Computed values

According to HISS, DyAl3 (space group Pm-3m) has a DOS within ~0.2 eV of EF of 0.841 states/eV per atom, a degree of spin polarisation around EF of -69.99 % and a largest local magnetic moment (spin contribution) of 4.396 μ_B.